Q: What does rev-vdW-DF2 give for GaAlSe<sub>3</sub> in Cmc2<sub>1</sub>?
A: The Hill shear modulus is 15.35 GPa, the VRH Young's modulus is 40.21 GPa, the highest Γ-point phonon frequency of the simulation cell is 388.8 cm-1 and the Hill-averaged Poisson ratio is 0.309.

Task: estimate the PET-MAD-S 1.6 (machine-learned potential) result for I incorporated on the Te sublattice (I<sub>Te</sub>) in LaAgSeTe in P2<sub>1</sub>/c (1 in 8).
Answer: ΔE<sub>sub</sub> -0.05 eV

Q: What does PBEsol+U give for a neutral missing O atom (Va<sub>O</sub>) (next to 2 Sb and 1 V) in SbVO<sub>4</sub> in I4<sub>1</sub>md (24-atom cell) (remark: doubtful: the moment doesn't fit the electron count, so bands are partly filled on this k-mesh)?
A: The total magnetization of the cell is 6.192 μB and the maximum atom-resolved spin moment is 1.880 μB.

Task: estimate the optB88-vdW result for a (100)-oriented LaZnRhGe<sub>2</sub> surface in I-4m2 (6.2 Å film).
Answer: E<sub>vac</sub> − E<sub>F</sub> 3.87 eV

Q: What does HSE give for Ge incorporated on the Au sublattice (Ge<sub>Au</sub>) in A15 V<sub>3</sub>Au (1 in 8)?
A: The ΔE<sub>sub</sub> is -2.24 eV.

Task: estimate the optPBE-vdW result for RuPd<sub>3</sub>Ge<sub>4</sub> in Pm.
Answer: volume 16.3 Å^3/atom

Q: What does AK13 give for Rb<sub>2</sub>In<sub>2</sub>Se<sub>3</sub>S in Pm (remark: doubtful)?
A: The m<sub>h</sub>* (harmonic average over directions) is 1.153 m₀.

Q: What does HSE give for a (100)-oriented SrCa<sub>2</sub>Cu<sub>9</sub> surface in C2/m (4.2 Å film) (remark: doubtful)?
A: The E<sub>vac</sub> − E<sub>F</sub> is 3.14 eV.

Task: estimate the r²SCAN result for a (10-11)-oriented MnPt<sub>2</sub>Sn<sub>4</sub> surface in R-3m (11.1 Å film) (remark: doubtful).
Answer: spin polarization around the Fermi energy -6.25 %

Q: What does rev-vdW-DF2 give for Hf<sub>2</sub>TaSe<sub>6</sub> in R-3?
A: The near-Fermi-level density of states (DOS, window half-width ≈ 0.4 eV) is 0.384 states/eV per atom.

Task: estimate the EAM (force field) result for Fe<sub>2</sub>Co<sub>5</sub>Pd<sub>5</sub> in C2/m.
Answer: volume 12.9 Å^3/atom

Q: What does revTPSS give for MnSn<sub>4</sub>Te<sub>5</sub> in I4?
A: The maximum atom-resolved spin moment is 4.270 μB.